compound  symmetry  functional  remark  result
Ga2TeSSe  Cc, monoclinic  DFT-PBEsol  -  isotropic aggregate VS 1.824 km s⁻¹; Debye temperature from elastic constants 197.8 K
CoAl4  R-3m, rhombohedral  PET-OMat-S (machine-learned potential)  without LO-TO splitting  ω_max(Γ) 354 cm^-1